DFT results

LDA gives Zr4MoN4 in I4/m a density of electronic states g(E) within roughly 0.2 eV on either side of the Fermi level of 0.243 states/eV per atom.

PBEsol gives MnFe2Pb3 in Cmmm a density of electronic states g(E) within roughly 0.2 eV on either side of the Fermi level of 0.744 states/eV per atom, a degree of spin polarisation around E_F of 8.28 %, a Voigt–Reuss–Hill shear modulus of 45.61 GPa, a Young's modulus (Voigt–Reuss–Hill average) of 115.2 GPa, a max. atomic spin moment m_s of 2.785 Bohr magnetons and a Poisson's ratio (Voigt–Reuss–Hill average) of 0.263.

BLYP predicts that LaAu₄Cd₃ in #123 (with the lattice vectors of LaAu₄Al₃) has a density of electronic states g(E) within roughly 0.2 eV on either side of the Fermi level of 0.457 states/eV per atom.

HSE06 gives Pb₂ZrTaO₆ in #225 a density of electronic states g(E) within roughly 0.2 eV on either side of the Fermi level of 0.394 states/eV per atom, a Voigt–Reuss–Hill shear modulus of 30.82 GPa, a Young's modulus (Voigt–Reuss–Hill average) of 87.67 GPa, a second-order elastic constant C11 of 341.9 GPa, a second-order elastic constant C12 of 110.1 GPa and a second-order elastic constant C44 of 6.94 GPa.